First-principles data

diamond(100)-(2×1) with each dimer atom capped by one H, plus 2.0 nm⁻² adsorbed HCl, 1.01 nm² surface cell by r2SCAN+rVV10 (remark: a rebuilt layer, which a real surface needn't reach) -> avg. Bader partial charge, added H on 1 Cl 0.33 e, r(H-Cl), average bond length for added H atoms bonded to 1 Cl 1.298 Å
O on C's site near the interface of nitrided SiO2 on the polar faces of 4H-SiC, interface 1 of nitrided SiO2 on Si-face 4H-SiC (0001), 3.3 Å into the 4H-SiC by HISS (remark: one site in one model; the same calculation in HSE06 missed its lab check) -> thermodynamic transition level ε(+2/+1) relative to the 4H-SiC valence band maximum 2.18 eV, thermodynamic transition level ε(+1/0) relative to the 4H-SiC valence band maximum 2.72 eV
a-Si2N2O (1.7 NH2 nm⁻², 3.4 OH nm⁻², 3.4 NH nm⁻²), etch step (*N)(*O)2SiF + H2O(g) → (*N)(*O)SiF(OH) + *OH (H2O breaking the Si-O back bond), at the Si initially bonded to F (1.59 Å), O (1.62 Å), O (1.62 Å) and N (1.70 Å), breaking its 1.62 Å bond, 1.18 nm² cell by rev-vdW-DF2//r2SCAN+rVV10 (remark: not checked against measurements; one patch of a glass that a learned potential made; one site of one small amorphous model; the surface is metastable, as it has a lower form) -> binding energy of the reactant to the surface (negative if bound) -0.80 eV
amorphous 1:4:1 indium-gallium-zinc oxide, In atom (bonded to 5 O; to 4 O without the defect; 2.76 Å from the defect) at an O vacancy holding two H (charge +2; as one H on metal and a hydroxyl; the missing O was bonded to 1 In, 1 Ga and 1 Zn; nearest metals Ga at 2.0 Å, In at 2.2 Å, Zn at 2.2 Å, Ga at 3.2 Å and Ga at 3.8 Å) by r²SCAN (remark: not checked against measurements; a learned potential made the glass; without the cell's charged background, about 0.2 eV higher per unit of positive charge; with the core hole its sign may differ) -> initial-state In 1s core-level binding energy shift relative to the In average in the defect-free film 0.43 eV, initial-state In 1s core-level shift (CLS) from the same atom's binding energy in the pristine structure -0.24 eV
anatase TiO2 co-doped with 1 Y and 1 V on Ti sites per 16 formula units, most favorable arrangement found, P1 symmetry, no external stress, a ≤ b in the ideal anatase frame by r2SCAN+rVV10 (remark: not checked against measurements; the cell is polar, so this may be a frozen ferroelectric's response; includes local shifts around the defects) -> polarization P from ionic displacements and formal charges 6.5 μC/cm2
amorphous Ga-Zn mixed oxide with a molar Ga-to-Zn ratio of 1:2, O atom (bonded to 1 Ga and 2 Zn at 1.81 to 1.90 Å) (the lower in coupling of 2 such), melt-quench model no. 7, without defects by r²SCAN (remark: such values missed their lab check; a learned potential made the glass) -> electric quadrupole coupling constant C_Q of the O-17 nucleus 4.88 MHz, asymmetry parameter of the nuclear quadrupole interaction 0.39
SiMe3Cl adsorbed on Si(111), with one OH on each top Si atom, intact molecule, surface coverage 0.87 nm^-2 by rev-vdW-DF2//r2SCAN+rVV10 (remark: not checked against measurements; an idealized termination) -> adsorbate binding energy Eb (more negative = stronger binding) -0.40 eV
rearranged amorphous InGaZnO4 with OH, then modified by adding 3.4 HF per nm², recoil ejection of Zn from the surface, kick along the outward normal to Zn, 3 Zn-O and 1 Zn-F bonds to the surface, 1.29 Å below the highest atom, 1.16 nm² cell at 0 K by r²SCAN (remark: not checked against measurements; a learned potential made the glass) -> single-point removal energy of neutral Zn with no geometry optimization 8.81 eV
cluster of 4 W atoms on the bare monoclinic WO3(001) surface, most stable structure located, not reacted with the substrate by HSE06+D3(BJ)//r2SCAN+rVV10 (remark: the same calculation in r2SCAN+rVV10 missed its lab check; may include a change of the surface itself; an atom lies within the surface; includes a change of depth between the clusters; rests on an intact structure that is metastable against reacting with the surface; the program warned about an electronic state) -> energy to split into supported clusters of 2 and 2 atoms 0.80 eV
polar orthorhombic ZrO2, zinc atom occupying a zirconium lattice site by HSE (remark: the host's gap may be too narrow) -> charge-state transition level (0/+2) referenced to the VBM 1.12 eV, charge-state transition level (0/+2) under the CBM 4.41 eV, charge-state transition level (-2/0) referenced to the VBM 1.42 eV, charge-state transition level (-2/0) under the CBM 4.11 eV
the reaction Si2Cl6* → 2 SiCl3* on Si-terminated PtSi(011) (axes b < a < c) precovered with 3.8 CH2CHCH2 per nm², 1.58 nm² cell by RPBE//rev-vdW-DF2 (remark: the barrier may be too low, as DFT didn't follow the whole path; DFT didn't follow the whole path; the reactant is unbound in this method, so this means little) -> forward barrier Ea,fwd, referenced to the adsorbed reactant 1.69 eV
amorphous In-Ga mixed oxide with a molar In-to-Ga ratio of 1:5, In atom (bonded to 5 O at 2.05 to 2.26 Å), melt-quench model no. 4, without defects by r²SCAN (remark: such values missed their lab check, which had only other elements; a learned potential made the glass) -> C_Q (e²qQ/h) of ¹¹⁵In -161 MHz, asymmetry parameter of the nuclear quadrupole interaction 0.67
gaseous TiH(iPr)3, name: hydridotriisopropyltitanium by B2GP-PLYP-D3(BJ)//ωB97X-D3(BJ) (remark: not checked against measurements) -> AIE (cation rearranges) 5.75 eV, vertical electron affinity (VEA) 0.12 eV, adiabatic electron affinity (EA_a) 0.69 eV, vertical detachment energy (VDE) of the anion 0.92 eV
amorphous Ga-Zn oxide (Ga:Zn = 5:1), O atom (neighbours Ga at 1.82 Å (which has 4 O), Ga at 1.86 Å (4 O), Zn at 2.03 Å (4 O)), defect-free, quenched sample 8, 1 eV broadening, energy scale calibrated to ZnO's measured peak by LAK with a full core hole on r2SCAN geometries (remark: not checked against measurements; a learned potential made the glass) -> O K-edge absorption cross section at the 1st of 4 peaks 1.01 Mb, maximum cross-section σ_max of O K-edge absorption peak 2 of 4 1.13 Mb, photoabsorption cross-section σ at the 3rd of 4 O K-edge peaks 0.71 Mb, O K-edge NEXAFS peak height (absolute cross section, 4th of 4 peaks) 0.38 Mb
reaction Zr(MeCp)* + H* → Zr* + MeCpH* on Al-terminated D023-ZrAl3(110), MeCpH: 1-methylcyclopentadiene by harmonic transition-state theory on rev-vdW-DF2 (remark: this method missed its lab check on barriers; the path's real top is probably higher; only an estimate, as no saddle converged) -> log₁₀(k_−1/s⁻¹), reverse step, per site with θ = 1 for each reacting adsorbate, T = 300 °C 7.7
amorphous 10:1:1 indium-gallium-zinc oxide, In atom (bonded to 5 O; to 6 O without the defect; 2.48 Å from the defect) at an O vacancy (charge +2; the missing O was bonded to 4 In; nearest metals In at 2.3 Å, In at 2.5 Å, In at 2.5 Å, In at 3.1 Å and In at 3.6 Å) by LAK on r2SCAN geometries (remark: such values missed their lab check, which had only other elements; a learned potential made the glass) -> C_Q (e²qQ/h) of ¹¹⁵In 361 MHz
fourth transition state in the aqueous cleavage of the Si-Si bond of SiH(SiH3)F-SiH3 (a cluster model of silicon) by NH2O⁻, 3 further explicit waters, etchant at 1 mol/L, associative path; at this point: H transfer by B3LYP-D4/C-PCM -> length of the Si–Si bond to the leaving group 4.319 Å, imaginary frequency magnitude 596 cm⁻¹
amorphous HfO2/monolayer WS2 stack, O atom (bonded to 3 Hf at 2.09 to 2.18 Å; 1.1 Å from the defect's centre; 1.9 Å into the amorphous HfO2 from the interface) at an O vacancy (charge +2; 1.1 Å into the amorphous HfO2 from the interface) in a stack by r2SCAN ΔSCF on HSE06+D3(BJ) geometries (remark: atoms' shifts narrowly missed their lab check; one small model of the interface; atoms move off their sites; the defect has rebonded away from its first site) -> ΔEB(O 1s) relative to the same atom in the defect-free system 1.09 eV
palladium adatom on free-standing single-layer 1T-ZrSe2 by dielectric-dependent range-separated hybrid r2SCAN (remark: its spin or shape changed in this method; such values missed their lab check) -> charge-state transition level (0/+2) referenced to the VBM -0.01 eV, charge-state transition level (0/+2) under the CBM 1.83 eV, absolute (+2/0) transition level (vacuum level = 0) -6.51 eV
reaction Ta(NH3)Cp(CO)3* → TaCp(CO)3* + NH3* on N-terminated ε-TaN(10-11) by rev-vdW-DF2 (remark: this method missed its lab check) -> forward barrier Ea,fwd, referenced to the adsorbed reactant 0.39 eV
amorphous HfO2 on amorphous Al2O3, Al atom (bonded to 3 O at 1.78 to 1.83 Å and 1 Al at 2.66 Å; 1.5 Å from the defect's centre; 4.7 Å into the amorphous Al2O3 from the interface) at an O vacancy (charge 0; 5.1 Å into the amorphous Al2O3 from the interface) in a stack by PBEsol ΔSCF on HSE06 geometries (remark: atoms' shifts narrowly missed their lab check; one small model of the interface; the frozen core made Al's shifts 12% off in test molecules) -> ΔEB(Al 2p) relative to the same atom in the defect-free system -0.81 eV, initial-state Al 2p binding energy shift relative to the same atom in the defect-free structure -0.21 eV, screening part of the defect-induced Al 2p core-level shift (same atom, with vs. without the defect) -0.60 eV
dried amorphous SiO2 substrate with exposed, strained silicon sites and 1.4 × 10¹⁴ free OH groups per cm², C atom (bonded to H, 2 C and Co; one of 5 alike) of intact adsorbed CoCp(CO)2, coverage 0.69 × 10¹⁴ cm⁻² by PBEsol ΔSCF on r2SCAN+rVV10 geometries (remark: its lab check passed, but had no case like this; one small patch, and a learned potential made the glass; the surface is metastable, as it has a lower form; at best metastable, as a reacted form is lower) -> C 1s core-level binding energy (CLBE, from the surface's pre-adsorption vacuum level, aligned to one measured peak) 291.77 eV
β-Ga2O3 [C2/m], P on O's site, on the O site with 4 Ga neighbours at a mean 2.01 Å, net spin 0 μB at charge +5 and 1 μB at charge +4 by HSE (remark: it has rearranged away from the named sites; the same atoms are lower as another defect; one charge is never the lowest (negative U); an unsure charge correction; the host also self-traps holes; such barriers missed their lab check, and real ones can be far lower) -> ΔEb for hole capture, q = +4 (classical, from potential energy curves along the configuration coordinate) 0.07 eV
niobium carbide NbC [Fm-3m], scandium diffusion by exchange with a vacancy, occupying the Nb lattice site, associated with a missing Nb atom by r²SCAN (remark: not checked against measurements) -> binding energy of the solute–vacancy pair (positive values mean binding) -0.06 eV
zinc-blende GaAs [F-43m], Mg on Ga's site next to a vacancy of As, charge 0, atom: Mg with 3 As at 2.60 to 2.64 Å and 1 Ga at 3.15 Å, part of the defect by PBEsol ΔSCF on r2SCAN geometries (remark: such values missed their lab check, which had only other elements; one k-point can split like atoms by about 0.3 eV; the frozen core may make Mg's shifts 10 to 20% too large) -> Mg 2p BE shift referenced to the magnesium-on-gallium defect with charge -1 1.00 eV
amorphous 1:2:1 indium-gallium-zinc oxide, Zn atom (bonded to 4 O at 1.94 to 2.06 Å), melt-quench model no. 7, without defects by HSE06 on r2SCAN geometries (remark: such values missed their lab check; a learned potential made the glass) -> C_Q (e²qQ/h) of ⁶⁷Zn 17.9 MHz
TaC [Fm-3m], Sn migration by the vacancy mechanism, on Ta's site, paired with a vacancy of Ta by r²SCAN -> Q_Bader(Sn), lowest-energy state 1.81 e, magnetic moment of Sn in the lowest-energy state 0 μB, relaxation volume Ω_rel of the lowest-energy state 1.9 Å3, shortest Sn-C distance in the lowest-energy state 2.20 Å
amorphous In-Zn oxide (In:Zn = 2:1), In atom (neighbours O at 2.10, 2.10 and 2.12 Å; H at 1.87 and 1.89 Å; nearest metal In at 3.15 Å; 1.7 Å from the defect) at an O vacancy holding two H (charge 0; as two H on metals; the missing O was bonded to 4 In; nearest metals In at 1.7 Å, In at 2.4 Å, In at 2.4 Å, In at 2.8 Å and Zn at 3.7 Å) by LAK ΔSCF on r2SCAN geometries (remark: not checked against measurements; a learned potential made the glass; includes a lasting rearrangement of the glass) -> ΔEB(In 3d) with respect to the pristine-film In average 0.22 eV
gaseous VO(OH)2, name: dihydroxooxovanadium by binary-encounter-Bethe (BEB) theory on Hartree-Fock orbitals with an ωB97M-V threshold (remark: not checked against measurements; its ionization threshold is unsure) -> total ionization cross section at an incident electron energy of 10 eV 0.0252 Å², total ionization cross section at an incident electron energy of 12 eV 0.105 Å², total ionization cross section at an incident electron energy of 15 eV 0.434 Å², total ionization cross section at an incident electron energy of 20 eV 1.80 Å²
clean C54-TiSi2(001), surface Si atom (bonded to 4 Ti and Si, and to Zr of the adsorbate; 0.1 Å below the adsorbate-free surface's top heavy atom) beside intact adsorbed ZrCp(NMe2)3, coverage 0.64 × 10¹⁴ cm⁻² by r2SCAN+rVV10 (remark: the thin slab distorts; the surface is metastable, as it has a lower form; at best metastable, as a reacted form is lower) -> shortest Si–Ti bond length 2.50 Å, length of the longest silicon–titanium bond 2.69 Å, r(Si-Si) 2.50 Å, Si–Zr bond length to the adsorbate 2.78 Å
protonolysis reaction Rh(CH3O)F5(g) + CH3OH(g) → Rh(CH3O)2F4(g) + HF(g) by r2SCAN-D4//ωB97X-D3(BJ) (remark: the same calculation in ωB97M-V missed its lab check on activation energies; spin-contaminated; a ground state's spin is unsure) -> ΔH‡(298 K) relative to separated reactants on the doublet surface 59.8 kJ mol⁻¹
amorphous In-Zn oxide (In:Zn = 1:3), O atom (neighbours Zn at 1.93 Å (which has 4 O), Zn at 1.97 Å (4 O), In at 2.15 Å (5 O), In at 2.24 Å (6 O)), defect-free, quenched sample 6, 1 eV broadening, energy scale calibrated to ZnO's measured peak by r2SCAN with a full core hole (remark: such values missed their lab check; a learned potential made the glass) -> rising-edge energy at 0.25 Mb in the O K-edge absorption spectrum 532.39 eV, O K-edge XAS centroid (528–548 eV) 538.17 eV, X-ray absorption peak energy Ep (O K edge, 1st of 2 peaks) 534.6 eV, energy of the 2nd of 2 peaks in the O K-edge XANES 546.5 eV